r2SCAN ΔSCF gives a Ga atom (neighbours O at 1.79, 1.82, 1.88 and 1.90 Å; nearest metal In at 2.96 Å; 3.01 Å from the defect) at interstitial H (charge +1; as a hydroxyl; nearest metals In at 2.6 Å, Ga at 2.6 Å, In at 3.0 Å, Ga at 3.0 Å and Zn at 3.5 Å) in low-density a-InGaZnO4 (ρ = 5.53 g/cm³) (remark: not checked against measurements; a learned potential made the glass; includes a lasting rearrangement of the glass; without the cell's charged background, about 0.2 eV higher per unit of positive charge) a Ga 2p binding energy relative to the average for gallium in the defect-free film of -0.13 eV. r2SCAN ΔSCF predicts that a Ga atom (with a share of the trapped electrons; neighbours O at 1.88, 1.94 and 1.95 Å; nearest metal Ga at 2.43 Å; 3.97 Å from the defect) at interstitial H (charge -1; as a hydroxyl; nearest metals Ga at 2.4 Å, Ga at 2.4 Å, Ga at 2.5 Å, Ga at 2.8 Å and Ga at 3.2 Å) in amorphous Ga2O3 (remark: not checked against measurements; a learned potential made the glass; metals trap two of the electrons, and in HSE06 such forms are almost never as stable as charge +1; includes a lasting rearrangement of the glass; without the cell's charged background, about 0.2 eV higher per unit of positive charge) has a Ga 2p binding energy relative to the average for gallium in the defect-free film of -0.86 eV.